Simulation summary

## MgPbBr$_4$ in P2/m, No. 10, Sb-on-Pb substitution, 1 in 4
PBEsol+SOC results
M$_{tot}$ per cell: 0.918 Bohr magnetons
max. atomic spin moment m$_s$: 0.235 Bohr magnetons
largest orbital moment magnitude on any atom: 0.010 Bohr magnetons

## TiTaWAl in F$\bar{4}$3m, No. 216, Nb-on-Ti substitution, 1 in 8
rev-vdW-DF2 results
remark: doubtful: it includes the strain energy of another functional's geometry
ΔE$_{sub}$: 0.7 eV

## Mg4Y5Ag in P4/mmm, La substituting for Y (site 3 of 3), 1 in 20
optB88-vdW results
near-Fermi-level density of states (DOS, window half-width ≈ 0.4 eV): 1.044 states/eV per atom

## MgZrNi$_2$(010) surface in Amm2, No. 38, 8.4 Å film
r2SCAN results
near-Fermi-level density of states (DOS, window half-width ≈ 0.2 eV): 0.759 states/eV per atom